DFT results

crystal; space group; case; functional; remark; result
Zr₂InAl; No. 65; -; PET-OMAD-S (machine-learned potential); -; V/N 20 Å³/atom
Al₃InP₃Sb; No. 25; -; DFT-PBEsol; -; m_e* 0.29 mₑ
Y₂GaAlC; No. 123; -; DFT-PBEsol; -; "C33 195.7 GPa; C44 79.38 GPa; VRH Poisson's ratio 0.212; v_L (polycrystal) 6.155 km s⁻¹; aggregate shear-wave velocity V_S 3.720 km s⁻¹; θ_D from elastic constants 460.6 K"
2H-ZnS; -; +1.5% shear, axes [0001] and [1-100]; PET-OMat-S (machine-learned potential); -; "energy relative to the unstrained structure 0.422 meV atom⁻¹; shear stress τ 0.449 GPa"
Li₄CaBi₂; No. 166; -; r2SCANh; -; computed energy gap 1.3 eV
Ba2La2O5; C2/m; on the lattice of Ba2Y2O5; DFT-PBEsol; without LO-TO splitting; highest phonon wavenumber at q = 0 (without LO–TO splitting) 550 1/cm
GeNbSi₂C₃Sn; No. 8; -; r2SCAN+SOC; -; N(E) within ~0.2 eV of E_F 0.403 states/eV per atom
Sn2PbSi; P3m1; -; PET-OMat-S (machine-learned potential); without LO-TO splitting; highest phonon wavenumber at q = 0 (without LO–TO splitting) 392 1/cm
Ta4Mo3; P6/mmm; -; r2SCAN+rVV10; -; N(E) within ~0.2 eV of E_F 0.881 states/eV per atom
B₃N₂P; No. 44; +3.6% biaxial strain in (100), no Poisson relaxation; GW (G0W0 from HSE06); -; computed energy gap 1.8 eV
LaAgCdP₂; No. 156; -; LAK; doubtful: it includes the strain energy of another functional's geometry; heat of formation -0.8 eV per atom
Ti₆O; No. 162; +2% uniaxial deformation along [11-20]; GFN1-xTB (tight binding); without LO-TO splitting; highest phonon wavenumber at q = 0 (without LO–TO splitting) 315 1/cm
Ti₆Mn₃Al₂Tl; No. 65; -; PET-OMat-S (machine-learned potential); without LO-TO splitting; highest phonon wavenumber at q = 0 (without LO–TO splitting) 325 1/cm
IrRh3; Pm-3m; -; vdW-DF3-opt1; -; computed energy gap 0.0 eV
Sr₂Sc; No. 139; -; OFR2; -; computed energy gap 0.0 eV
Pd₄S; No. 114; +1% uniaxial deformation along [110]; DFT-PBEsol; -; "N(E) within ~0.2 eV of E_F 0.516 states/eV per atom; energy relative to the unstrained structure 0.621 meV atom⁻¹; uniaxial stress (+ tensile, − compressive) 1.358 GPa"